Computed values

MACE-MPA-0 (machine-learned potential) gives La2Pd2Te (P4/mbm) a lowest optical-branch frequency at the BZ center (negative for an imaginary mode) of 24.31 cm^-1.
PET-OMat-S+D3(BJ) (machine-learned potential) gives the sodium tantalum bromide NaTaBr6 (C2/m) a lowest optical-branch frequency at the BZ center (negative for an imaginary mode) of 29.83 cm^-1.
EAM (force field) gives MgPt5Al2 (I4/mmm) (remark: doubtful: it relaxed to a cell whose proportions differ from the given one's by over 8%) a lowest optical-branch frequency at the BZ center (negative for an imaginary mode) of 65.59 cm^-1.
PET-OMat-S (machine-learned potential) predicts that the Fe-Ni compound Fe7Ni2 (P-3m1) has a lowest optical-branch frequency at the BZ center (negative for an imaginary mode) of 119.2 cm^-1.
EAM (force field) predicts that the Ti-Co-Al compound TiCoAl (P6_3/mmc) (remark: doubtful: it relaxed to a cell whose proportions differ from the given one's by over 8%) has a lowest optical-branch frequency at the BZ center (negative for an imaginary mode) of -47.85 cm^-1.
PET-OMat-S (machine-learned potential) gives CdZn4Se3Te2 (Imm2) a lowest optical-branch frequency at the BZ center (negative for an imaginary mode) of 36.13 cm^-1.
PET-MAD-S 1.6 (machine-learned potential) gives Au3Ag2In (Pmmn) a lowest optical-branch frequency at the BZ center (negative for an imaginary mode) of 36.29 cm^-1.
DFT-PBEsol predicts that the vanadium cobalt nickel silicide V2CoNi2Si4 (I4mm) has a lowest optical-branch frequency at the BZ center (negative for an imaginary mode) of 125.0 cm^-1.
PET-MAD-S 1.6 (machine-learned potential) predicts that the Sr-Bi compound Sr2Bi3 (Immm) has a lowest optical-branch frequency at the BZ center (negative for an imaginary mode) of 40.44 cm^-1.
SevenNet-0 (machine-learned potential) gives AlC2Nb4P (P-6m2) a lowest optical-branch frequency at the BZ center (negative for an imaginary mode) of 71.82 cm^-1.
DFT-PBEsol gives the Nb-W-Mo compound Nb3W3Mo2 (Immm) a lowest optical-branch frequency at the BZ center (negative for an imaginary mode) of 125.9 cm^-1.
PET-MAD-S 1.6 (machine-learned potential) predicts that LiPo2Y (R-3m) has a lowest optical-branch frequency at the BZ center (negative for an imaginary mode) of 67.46 cm^-1.